Computed values

Cu3Fe2(SeO3)6 in P21/c was studied in r²SCAN+U, where its shear modulus G equals 33.4 GPa, its elastic modulus (E) equals 83.8 GPa, its Poisson's coefficient ν equals 0.26, its ρ_calc equals 4.53 g cm⁻³, its hydrostatic bulk modulus equals 53.0 GPa and its elastic anisotropy index Aᵁ equals 0.99.